1. Fd-3m Si(100) on F-43m SiC(100), fit 2: r²SCAN+rVV10 with HSE06 band edges VBO (film relative to the substrate) 1.08 eV, CBO (film relative to the substrate) -0.0307 eV [experiment: the interface of Si with SiC (amorphous): valence band offset = 0.6 eV (in size, film, both layers hydrogenated amorphous, stoichiometric SiC, approximate, XPS)]
2. W/Ge(001) Schottky junction: DFT (r2SCAN) interfacial energy σ 1.73 J m-2
3. Pbam Pb3O4(110)/Fm-3m CaF2(111) junction, coincidence cell 2: r²SCAN+rVV10 with HSE06 band edges VBO (film relative to the substrate) 4.34 eV, CBO (film relative to the substrate) -3.41 eV
4. Pnma SrSnO3(101) on Pm-3m SrTiO3(100), fit 3: r²SCAN+rVV10 with HSE06 band edges VBO (film relative to the substrate) -0.513 eV, CBO (film relative to the substrate) -0.275 eV
5. Fm-3m TiN(100) on a Pnma SrSnO3(010) substrate: r²SCAN+rVV10 with HSE06 band edges (remark: this method failed a lab check: a barrier's change between two metals on one substrate) Schottky barrier Φn -0.572 eV, Schottky barrier Φp 4.15 eV
6. bilayer VCl3: r²SCAN+rVV10 work of separation W_sep 0.205 J m-2, ks 11.3 GPa/nm, interlayer gap measured between outermost atom centers 3.06 Å
7. P4mm BaTiO3(100) on R-3m KYS2(0001), fit 3: r²SCAN+rVV10 W_sep 0.580 J m-2, minimum atom–atom distance between film and substrate 2.48 Å, interfacial dipole shift 2.44 eV
8. Pm-3m LaPd3(110)/I4_1/amd TiO2(101) junction: r²SCAN+rVV10 minimum atom–atom distance between film and substrate 2.21 Å, interfacial dipole shift -1.54 eV
9. Im-3m Li(111)/Pm-3m HfIr3(111) junction, coincidence cell 3: r²SCAN+rVV10 W_sep 2.60 J m-2, minimum atom–atom distance between film and substrate 2.53 Å, work function difference (film minus the substrate) -2.03 eV
10. Fm-3m LaSe(100) on P63mc BeO(10-10): r²SCAN+rVV10 with HSE06 band edges (remark: this method failed a lab check: a barrier's change between two metals on one substrate) Schottky barrier Φn 3.65 eV, Schottky barrier Φp 5.95 eV
11. Fm-3m CoSi2(111)/R-3m GeSb2Te4(0001) junction: r²SCAN+rVV10 minimum atom–atom distance between film and substrate 2.66 Å, interfacial dipole shift 0.859 eV
12. P-3m1 Sm2O2S(01-11) on P42/mnm TiO2(100): r²SCAN+rVV10 with HSE06 band edges (remark: 4f levels left out) VBO (film relative to the substrate) 1.53 eV, CBO (film relative to the substrate) 2.08 eV
13. F-43m GaSb(111)B/P6_3/mmc WSe2(0001) junction, coincidence cell 2: r²SCAN+rVV10 with HSE06 band edges VBO (film relative to the substrate) 0.992 eV, CBO (film relative to the substrate) 0.191 eV
14. Ru(0001) on CaMoO4(001) (scheelite structure): r²SCAN+rVV10 interface spacing 1.89 Å
15. Cmcm MgTi2O5(001)/F-43m AlSb(110) junction: r²SCAN+rVV10 with HSE06 band edges VBO (film relative to the substrate) -3.87 eV, CBO (film relative to the substrate) -0.971 eV
16. Im-3m Fe(110) on a Pnma CaZrO3(001) substrate, coincidence cell 2: r²SCAN+rVV10 with HSE06 band edges (remark: this method failed a lab check: a barrier's change between two metals on one substrate) Schottky barrier Φn 1.14 eV, Schottky barrier Φp 4.49 eV
17. Cmcm ZrSi(010)/P6_3mc InN(11-20) junction: r²SCAN+rVV10 minimum atom–atom distance between film and substrate 1.80 Å, interfacial dipole shift 0.0831 eV
18. Fm-3m LuS(100)/Pa-3 FeS2(100) junction: r²SCAN+rVV10 minimum atom–atom distance between film and substrate 2.55 Å, interfacial dipole shift -2.43 eV
19. Pm-3m CuAu3(110)/Pmc2_1 AlInN2(100) [wurtzite (11-20)] junction: r²SCAN+rVV10 (remark: this method failed a lab check: work of separation) W_sep 2.18 J m-2
20. Ni(001) bonded to Sc2O3(110): r²SCAN+rVV10 (remark: this method failed a lab check: a work of adhesion's change between two substrates) W_sep 1.88 J m-2, work of adhesion Wad (at most 2γ_metal) 1.88 J m-2, equilibrium contact angle 111 degrees
21. Pnma SrRuO3(010)/Pm-3m SrTiO3(100) junction: r²SCAN+rVV10 (remark: this method failed a lab check: work of separation) W_sep 3.17 J m-2
22. MoTeSe on PtTe2: r²SCAN+rVV10 Eb 16.2 meV Å⁻², interlayer separation 3.59 Å, dipole-induced potential step at the interface 0.0999 eV
23. P6_3/mmc Re(0001)/Cmc2_1 Si2N2O(010) junction, coincidence cell 3: r²SCAN+rVV10 (remark: this method failed a lab check: work of separation) W_sep 2.51 J m-2
24. Pnma GeSe(001) on Fm-3m BaO(100), fit 2: r²SCAN+rVV10 with HSE06 band edges VBO (film relative to the substrate) 1.01 eV, CBO (film relative to the substrate) -0.880 eV
25. P6_3/mcm Zr5Si3(0001)/P-3m1 La2O2Se(0001) junction: r²SCAN+rVV10 minimum atom–atom distance between film and substrate 2.02 Å, interfacial dipole shift 1.51 eV
26. I4/mmm RbAgO(110)/Pnma Sb2S3(101) junction: r²SCAN+rVV10 with HSE06 band edges VBO (film relative to the substrate) 0.685 eV, CBO (film relative to the substrate) 1.78 eV
27. Fm-3m Al(111)/I-42d AgGaTe2(101) junction: r²SCAN+rVV10 minimum atom–atom distance between film and substrate 2.53 Å, interfacial dipole shift -0.278 eV
28. Fd-3m PrMg2(100)/I-42m Cu2ZnSiTe4(001) junction: r²SCAN+rVV10 (remark: this method failed a lab check: work of separation) W_sep 2.13 J m-2
29. P-421m BaTe3(101) on P63mc PbI2(0001) [4H polytype]: r²SCAN+rVV10 with HSE06 band edges VBO (film relative to the substrate) 0.918 eV, CBO (film relative to the substrate) 0.102 eV
30. monolayer HfSe2 on Ti(11-20): r²SCAN+rVV10 (remark: the sheet didn't stay whole) work of separation without relaxation 2.71 J m-2, interface distance d 1.71 Å, contact work function 3.25 eV, vacuum level shift on adding the 2D layer 1.55 eV
31. F-43m ZnSe(110) on I-42d CuAlSe2(110): r²SCAN+rVV10 W_sep 1.12 J m-2, minimum atom–atom distance between film and substrate 2.37 Å, interfacial dipole shift -0.308 eV
32. AuCu3-type ScGa3: DFT (r2SCAN) formation energy from the elements -0.5 eV/atom